crystal  symmetry  system  measured  functional  remark  result
C3H3BrN2O3  P21/m  +1% biaxial strain in the (100) plane  -  HSEsol  -  calculated E_g (direct) 4.297 eV
Al5PBi2Sb2  I-4m2  -  -  PBEsol  -  calculated E_g (direct) 0.304 eV
SnCl2F  I4/mmm  -  -  TASK  -  calculated E_g (direct) 3.190 eV
Cu2ZnSiS4  Pc  -1% [100] uniaxial strain  unstrained Cu2ZnSiS4 (wurtz-stannite, Pmn21): smallest direct gap = 3.32 eV (300 K)  HSE06  -  calculated E_g (direct) 3.157 eV
PtS  P4_2/m  biaxial ε_∥ = +1%, (100) plane  unstrained PtS (tetragonal, B17, P42/mmc): optical gap = 0.8 eV (polycrystal)  GFN1-xTB (tight binding)  -  calculated E_g (direct) 0.499 eV
SrB2S4  R-3  +3% biaxial strain in the (0001) plane  -  PBEsol  -  calculated E_g (direct) 2.734 eV
Zn5CdSnO8  Immm  -  -  HSE06  -  calculated E_g (direct) 2.173 eV; median photon energy of the optical transitions 9.954 eV
MgGaAlSe2TeS  P1  -  -  TPSSh  -  calculated E_g (direct) 2.741 eV
SrCu6F8  R-3  biaxial ε_∥ = +2.25%, (0001) plane  -  HSE06  -  calculated E_g (direct) 2.000 eV
ordered YTa0.5Nb0.5O4  P2  -  -  DD-RSH-CAM  -  calculated E_g (direct) 6.516 eV; median photon energy of the optical transitions 11.42 eV
ordered MgS0.625Se0.25Te0.125  P3m1  -  -  r2SCAN  -  calculated E_g (direct) 1.772 eV
stannite-type Cu2HgSiTe4  -  -1% [100] uniaxial strain  -  PBEsol  doubtful: the gap is so narrow that the bands may be crossed or inverted  calculated E_g (direct) 0.080 eV
C11H24Cl6In2Te2  P-1  -  -  LDA  -  calculated E_g (direct) 3.354 eV
In3ScO6  R-3  -  -  HSE06  -  calculated E_g (direct) 3.664 eV
C3H3N7S3  P-1  P = 4.5 GPa  -  PBEsol+D3  -  calculated E_g (direct) 0.665 eV
Cu2TiS3  Cc  at the lattice parameters of Cu2SnS3  -  HSE06  -  calculated E_g (direct) 1.607 eV
α-HgS  -  shear strain of +1.5% between the [1-100] and [11-20] directions  unstrained HgS (red HgS, P3121): band gap = 2.1 eV  QSGW  -  calculated E_g (direct) 3.092 eV
MgB2Se4  I4/m  at the lattice parameters of MgB2S4  -  LDA  -  calculated E_g (direct) 0.996 eV
Al4CO4  Cmc21  -  -  DD-RSH-CAM  -  calculated E_g (direct) 6.673 eV; median photon energy of the optical transitions 12.21 eV
CdAs2  I4122  -  -  HSE06  -  calculated E_g (direct) 1.524 eV; median photon energy of the optical transitions 3.894 eV
RbAg2PS4  I-42m  on the lattice of KAg2PS4  -  optB88-vdW  -  calculated E_g (direct) 1.618 eV
Ge2Pb3ZnO6  P4mm  -  -  RS-DDH  -  calculated E_g (direct) 2.377 eV
BaCa2Sc4O9  R-3m  -  -  WC  -  calculated E_g (direct) 2.554 eV
Rb2AgBiF6  Fm-3m  at the lattice parameters of Rb2AgYF6  -  HSE06  -  calculated E_g (direct) 4.895 eV; median photon energy of the optical transitions 12.20 eV